GGA-PBEsol gives orthorhombic ordered PtGe0.5Si0.5 (Pmn21, #31) a ΔH_f of -0.62 eV atom⁻¹.
RPBE gives orthorhombic NiPtMo (Imm2, #44) a ΔH_f of -0.24 eV atom⁻¹.
PET-MAD-S 1.6 (machine-learned potential) predicts that monoclinic Ta2N2PCl (Pc, #7) has a ΔH_f of -0.92 eV atom⁻¹.
GGA-PBEsol predicts that tetragonal Fe2TeO6 (iron(III) tellurate) (P42/mnm, #136) (spin-polarized, FM) has a ΔH_f of -1.20 eV atom⁻¹.
PET-OMat-S+D3(BJ) (machine-learned potential) gives trigonal ordered AlSe0.25S0.75 (P-3m1, #164) (P-3m1 configuration, 17% heteroatomic pairs) a ΔH_f of -0.84 eV atom⁻¹.
GGA-PBE gives rhombohedral ordered CoSi0.25Ge0.75 (R3, #146) (remark: doubtful: it includes the strain energy of another functional's geometry) a ΔH_f of -0.26 eV atom⁻¹.
GGA-PBE gives orthorhombic CoRu5NbTa (Pmm2, #25) a ΔH_f of -0.16 eV atom⁻¹.
GGA-PBE gives Cd3PbS3Se (P3m1) a ΔH_f of -0.55 eV atom⁻¹.